Computed values

[hybrid DFT (HSE06)] Ac2SnAt2, As substituting for Sn in a sheet, 1 in 7 (remark: doubtful: the k-mesh, or the interpolation on it, may be too coarse): total spin moment m_s of the cell = 1 μB, largest atomic spin magnetic moment = 0.047 μB
[DFT-PBEsol] monoclinic LiNbO₃ (LN) in Pm, #6, N(O) (2-fold site), site fraction 1/18: total spin moment m_s of the cell = 1 μB, largest atomic spin magnetic moment = 0.467 μB
[AM05] thortveitite-type In2Ge2O7 in C2/m, Bi substituting for Ge, 1 in 6: total spin moment m_s of the cell = 0.925 μB, largest atomic spin magnetic moment = 0.195 μB
[DFT (LDA)] monoclinic Y₂C₃N₆ in C2/m, #12, Ga(C) (site 1 of 2), site fraction 1/9: total spin moment m_s of the cell = 0.999 μB, largest atomic spin magnetic moment = 0.291 μB
[OFR2] monoclinic Sr₂MgPoO₆ in C2/m, #12, V(Sr)⁰, 30-atom supercell: total spin moment m_s of the cell = 2 μB, largest atomic spin magnetic moment = 0.231 μB
[DFT-PBEsol] orthorhombic Rb₂NiS₂ in Immm, #71, As(S), 6.25% As doping: total spin moment m_s of the cell = 1 μB, largest atomic spin magnetic moment = 0.248 μB
[rVV10] CuH6N2Br in C2/c, Pb substituting for Cu, 1 in 4: total spin moment m_s of the cell = 1 μB, largest atomic spin magnetic moment = 0.182 μB
[GAM] Ra2YOsO6 in I4/mmm, neutral Y-on-Os antisite, 40-atom cell (remark: not the ground state): total spin moment m_s of the cell = 7.001 μB, largest atomic spin magnetic moment = 1.546 μB
[hybrid DFT (HSE06)] triclinic GaAl₂N₂P in P1, #1, V(Al)⁰ (site 2 of 4), 24-atom supercell (remark: doubtful): total spin moment m_s of the cell = 0.333 μB, largest atomic spin magnetic moment = 0.246 μB
[mBEEF] monoclinic CsGaSe₂ in C2/c, #15, V(Cs)⁰, 32-atom supercell (remark: doubtful): total spin moment m_s of the cell = 0.497 μB, largest atomic spin magnetic moment = 0.056 μB
[r2SCAN-L] beta2-Na₂UF₆, V(Na)⁰, 27-atom supercell: total spin moment m_s of the cell = 5 μB, largest atomic spin magnetic moment = 1.645 μB
[DFT-PBEsol] CrPd2O6, neutral Cr-on-Pd antisite in a sheet, 27-atom cell: total spin moment m_s of the cell = 8 μB, largest atomic spin magnetic moment = 1.778 μB
[DFT-PBEsol] rhombohedral Ba₂LaRuO₆ in R3̄, #148, C(O), site fraction 1/18 (remark: not the ground state): total spin moment m_s of the cell = 6.965 μB, largest atomic spin magnetic moment = 1.649 μB
[MVS] trigonal BaOsTeO₆ in P312, #149, Liᵢ⁰, 27-atom supercell: total spin moment m_s of the cell = 5.007 μB, largest atomic spin magnetic moment = 1.349 μB
[r2SCAN+D4] triclinic CuSiF₆ (copper fluorosilicate) in P1̄, #2, V(F)⁰ (site 1 of 3), 32-atom supercell (remark: doubtful: the moment doesn't fit the electron count, so bands are partly filled on this k-mesh): total spin moment m_s of the cell = 1.754 μB, largest atomic spin magnetic moment = 0.717 μB
[DFT (LDA)] Rb2ZrClBr5 in I4mm, S substituting for Cl, 1 in 4: total spin moment m_s of the cell = 1 μB, largest atomic spin magnetic moment = 0.703 μB
[SCAN+rVV10] rhombohedral Zn₂CrAl₃O₈ in R3̄m, #166, Cr(Zn)⁰, 28-atom supercell: total spin moment m_s of the cell = 10 μB, largest atomic spin magnetic moment = 3.623 μB
[DFT (r2SCAN)] tetragonal Cu₂CrSe₄ in I4̄2m, #121, Cr(Cu)⁰, 35-atom supercell: total spin moment m_s of the cell = 5 μB, largest atomic spin magnetic moment = 3.062 μB
[DFT-PBEsol] orthorhombic Sr₂CeO₄ (distrontium cerate) in Pbam, #55, Na(Sr), site fraction 1/8: total spin moment m_s of the cell = 0.995 μB, largest atomic spin magnetic moment = 0.091 μB
[DFT (r2SCAN)] triclinic BaMnP₂O₇ in P1̄, #2, V(P)⁰ (site 1 of 2), 44-atom supercell: total spin moment m_s of the cell = 15 μB, largest atomic spin magnetic moment = 3.468 μB
[WC] rhombohedral LaOH in R3̄m, #166, N(O), site fraction 1/8: total spin moment m_s of the cell = 1 μB, largest atomic spin magnetic moment = 0.506 μB
[DFT-PBEsol] Mn2VPO7 in Cm, Al substituting for Mn, 1 in 8 (remark: doubtful: the cell isn't fully relaxed): total spin moment m_s of the cell = 36 μB, largest atomic spin magnetic moment = 4.074 μB
[r2SCAN+rVV10] monoclinic In₄GaAl₃N₈ in Cm, #8, V(Al)⁰ (site 2 of 3), 32-atom supercell (remark: doubtful: the cell, or its vacuum, may be too small for this result): total spin moment m_s of the cell = 1 μB, largest atomic spin magnetic moment = 0.699 μB
[hybrid DFT (HSE06)] n = 2 Ruddlesden–Popper Sr₃Ti₂O₇, P(Ti), site fraction 1/8 (remark: doubtful): total spin moment m_s of the cell = 0.000 μB, largest atomic spin magnetic moment = 0.000 μB